Computed values

Y2Zr3Ni4 (P21/c) by r2SCAN -> nearest-neighbour Zr–Ni distance 2.56 Å, shortest Ni–Ni distance 2.57 Å, nearest-neighbour Y–Ni distance 2.81 Å
Ba5Re3O15(NO3) (P63cm, No. 185) by r2SCAN -> oxygen 2p occupation number per atom 4.9, occupied O 2p band center relative to the valence band maximum -2.52 eV
Nb6PdPt (Pm-3, No. 200) by r2SCAN -> optical absorption per unit volume of a small spherical particle in water between 400 and 700 nm 9.6 μm²/μm³, optical absorption per unit volume of a small spherical particle in water between 700 and 1350 nm 2.8 μm²/μm³
Ca6RhAu5 (Immm) by r2SCAN -> rhodium 4d occupation number per atom 9.0, occupied Rh 4d band centre relative to E_F -1.56 eV, gold 5d occupation number per atom 9.8, occupied Au 5d band centre relative to E_F -4.79 eV
K4PaPu3Te8 (R-3m, No. 166) by r²SCAN+rVV10 -> Pa-site μ_spin magnitude (incl. SOC) 1.07 Bohr magnetons, Pu-site μ_spin magnitude (incl. SOC) 4.97 Bohr magnetons, total spin mag. moment incl. SO coupling 16.48 μB per formula unit
SrCrTeO6 (P-31c, No. 163) by r2SCAN -> ab-plane effective electron mass 32 m_0
V2GaC (R3m, No. 160) by r2SCAN -> R(450 nm) 47 %, R(550 nm) 49 %, R(633 nm) 48 %, R(650 nm) 49 %
RbGa2Bi2 (I4/mmm, No. 139) by r²SCAN+rVV10 -> unscreened free-carrier plasma energy ħω_p 3.76 eV, lowest unscreened intraband plasma energy over electric-field directions 0.81 eV, lowest-energy plasmon 1.07 eV, spectral width of the transmission window above the plasmon 0.00 eV, solar absorptance α_s (opaque) 56 %, luminous transmittance of a 10 nm thick film 33 %
PdIn6Ga2O8 (Fm-3m) by HSE06 -> calculated E_gap 1.88 eV
La2CuNiO6 (R-3, No. 148) by r²SCAN+U -> lanthanum 5d occupation number per atom 1.1, occupied La 5d band centre relative to E_F -2.96 eV, lanthanum 4f occupation number per atom 0.2, occupied La 4f band centre relative to E_F -2.11 eV, copper 3d occupation number per atom 9.0, occupied Cu 3d band centre relative to E_F -4.20 eV
K2DySbTe4 (P2/m) by r²SCAN+rVV10 -> average electron effective mass 0.26 m_0
full-Heusler Ni2ZrIn by r2SCAN -> incompressibility 154 GPa
Fe3C (P6322) by r2SCAN -> Fe 3d contribution to N(E_F) in states per eV per Fe atom 0.64, C 2p contribution to N(E_F) in states per eV per C atom 0.17
Y3SbO7 (P-1, No. 2) by r2SCAN -> oxygen 2p occupation number per atom 5.0, occupied O 2p band center relative to the valence band maximum -1.86 eV
Li4Y3PuTe8 (R-3m) by r²SCAN+rVV10 -> atomic volume 28.7 Å3/atom
La5Pd5Au2 (C2/m, No. 12) by r2SCAN -> lanthanum 5d occupation number per atom 2.0, occupied La 5d band centre relative to E_F -2.35 eV, lanthanum 4f occupation number per atom 0.2, occupied La 4f band centre relative to E_F -2.35 eV, palladium 4d occupation number per atom 9.3, occupied Pd 4d band centre relative to E_F -3.13 eV
Cs2PaI4Cl2 (C2/m, No. 12) by HSE06 -> calculated E_gap 3.23 eV
AgSn4Se5 (I4/m, No. 87) by r²SCAN+rVV10 -> unscreened free-carrier plasma energy ħω_p 3.31 eV, lowest unscreened intraband plasma energy over electric-field directions 2.74 eV, lowest-energy plasmon 15.58 eV, solar absorptance α_s (opaque) 48 %, luminous transmittance of a 10 nm thick film 12 %, width of the hyperbolic region 0.00 eV
Li6WO6 (R-3, No. 148) by r2SCAN -> ab-plane effective electron mass 2.6 m_0, electron m* (∥ c) 1.5 m_0
Zn3(OH)2F4 (Pnnm) by r2SCAN -> c-axis hole effective mass 2.6 m_0, b-axis hole mass m_h,b 9.6 m_0, hole effective mass along a 10 m_0
RbAgYBr5 (C2/c, No. 15) by r²SCAN+SOC -> electronic band gap at the r2SCAN+SOC level 3.38 eV
Ti2Ni2Rh (P4/mbm, No. 127) by r2SCAN -> titanium 3d occupation number per atom 2.9, occupied Ti 3d band centre relative to E_F -2.24 eV, nickel 3d occupation number per atom 8.8, occupied Ni 3d band centre relative to E_F -2.47 eV, rhodium 4d occupation number per atom 8.4, occupied Rh 4d band centre relative to E_F -2.41 eV
CsAu2PSe4 (I222, No. 23) by r²SCAN+rVV10 -> electric field gradient (EFG) V_zz at cesium nuclei 4.08 ×10²¹ V/m², EFG asymmetry (Cs) 0.49, Cs NQCC (absolute value) 0.339 MHz, frequency of the uppermost Cs NQR line 0.071 MHz, electric field gradient (EFG) V_zz at phosphorus nuclei -0.73 ×10²¹ V/m², EFG asymmetry (P) 0.19
SrPt4As6 (C2/c, No. 15) by r2SCAN -> elastic tensor component C44 42.7 GPa, elastic tensor component C55 46.6 GPa, elastic tensor component C66 90.7 GPa, elastic tensor component C15 2.4 GPa, elastic tensor component C25 -1.7 GPa, elastic tensor component C35 -7.1 GPa
ordered LaPt2In0.5Al1.5 (P-4m2, No. 115) by r2SCAN -> La 5d contribution to N(E_F) in states per eV per La atom 0.92, La 4f contribution to N(E_F) in states per eV per La atom 0.11, Pt 5d contribution to N(E_F) in states per eV per Pt atom 0.31, In 5s contribution to N(E_F) in states per eV per In atom 0.044, In 5p contribution to N(E_F) in states per eV per In atom 0.66, Al 3p contribution to N(E_F) in states per eV per Al atom 0.60
MnSnF4 (P-1, No. 2) by r²SCAN+U -> maximum integrated spin magnetization within an atomic sphere 4.25 Bohr magnetons
AgMgRhF6 (P-31c) by HSE06 -> calculated E_g (direct) 4.02 eV, calculated E_g (with SOC) 3.91 eV
C3H10N2TeZn (Pbcm, No. 57) by r²SCAN+rVV10 -> Zn NQCC (absolute value) 6.83 MHz, frequency of the uppermost Zn NQR line 1.98 MHz, electric field gradient (EFG) V_zz at tellurium nuclei -17.6 ×10²¹ V/m², EFG asymmetry (Te) 0.71
EuHgSn (P63mc, No. 186) by r2SCAN -> optical absorption per unit volume of a small spherical particle in water between 400 and 700 nm 12 μm²/μm³, optical absorption per unit volume of a small spherical particle in water between 700 and 1350 nm 3.2 μm²/μm³
ordered Ba0.25Ca0.75 (Fm-3m, No. 225) by r2SCAN -> barium 5p occupation number per atom 6.0, occupied Ba 5p band centre relative to E_F -14.36 eV
Ca5MnPb3 (P63/mcm, No. 193) by r2SCAN -> Mn-site μ_spin magnitude (incl. SOC) 4.74 Bohr magnetons
KFeTiS3 (Cmcm, No. 63) by r2SCAN -> electric field gradient (EFG) V_zz at potassium nuclei 1.34 ×10²¹ V/m², EFG asymmetry (K) 0.95, K NQCC (absolute value) 1.96 MHz, frequency of the uppermost K NQR line 1.12 MHz, electric field gradient (EFG) V_zz at iron nuclei 3.67 ×10²¹ V/m², EFG asymmetry (Fe) 0.86